Calculated properties

## Cs4SBr2 in I4_1/amd, tetragonal
r2SCAN+rVV10 results
density: 3.75 g/cc
cohesive energy of the solid: 2.96 eV atom⁻¹

## BeSnP2 in I-42d, tetragonal
r²SCAN results
density: 3.96 g/cc
ΔE vs. competing phases: 5 meV/atom
cohesive energy of the solid: 3.75 eV atom⁻¹

## Sc5SiS4 in I4/m, tetragonal
r2SCAN+rVV10 results
density: 3.49 g/cc
ΔE vs. competing phases: 3 meV/atom
cohesive energy of the solid: 5.73 eV atom⁻¹
Fermi-level density of states: 0.40 per eV per atom

## Sc2Se3 in Fddd, no spin
r2SCAN+rVV10 results
density: 4.55 g/cc
cohesive energy of the solid: 5.28 eV atom⁻¹
observed: Sc2Se3 (Fddd): cohesive energy = 4.91 eV per atom (heats of formation); Sc2Se3 (Sc2S3 type, orthorhombic, Fddd): density = 4.55 g/cm³ (298 K)

## HfTiRe in P4/nmm, tetragonal
r²SCAN results
density: 12.90 g/cc
ΔE vs. competing phases: 110 meV/atom
cohesive energy of the solid: 6.46 eV atom⁻¹
Fermi-level density of states: 0.55 per eV per atom

## LiCuIn2S4 in I-4, tetragonal
r²SCAN results
density: 4.06 g/cc
ΔE vs. competing phases: 4 meV/atom
cohesive energy of the solid: 3.63 eV atom⁻¹

## NbSe (niobium monoselenide) in P6_3/mmc, hexagonal
r2SCAN+rVV10 results
density: 8.08 g/cc
ΔE vs. competing phases: 212 meV/atom
cohesive energy of the solid: 5.44 eV atom⁻¹
Fermi-level density of states: 0.75 per eV per atom

## A15 Ta3Au in Pm-3n
r2SCAN+rVV10 results
density: 17.54 g/cc
ΔE vs. competing phases: 53 meV/atom
cohesive energy of the solid: 7.28 eV atom⁻¹
Fermi-level density of states: 1.47 per eV per atom